Calculated properties

We ran SevenNet-0 (machine-learned potential) on rhombohedral AgF2H [#166] and found that its elastic constant C44 is 3.51 GPa, its isotropic Poisson ratio (VRH) is 0.453, its polycrystalline longitudinal sound velocity is 3.110 km/s, its transverse sound velocity vt of the polycrystalline aggregate is 0.912 km/s and its Debye characteristic temperature from elastic data is 127.0 K. We ran PET-OMAD-S (machine-learned potential) on tetragonal SiSn [#82] and found that its elastic constant C44 is 35.27 GPa, its isotropic Poisson ratio (VRH) is 0.297, its Vickers hardness HV from an empirical formula is 4.125 GPa, its polycrystalline longitudinal sound velocity is 4.541 km/s, its transverse sound velocity vt of the polycrystalline aggregate is 2.439 km/s and its Debye characteristic temperature from elastic data is 271.8 K.